Computed values

- Pt₃Si₃Ti₂Zr (P3m1, #156): PBEsol0 theoretical min. direct gap 2.888 eV
- AsBa₃Br₃ (Pm3̄m, #221), cell parameters taken from Sr₃AsBr₃: HSE06 theoretical min. direct gap 1.109 eV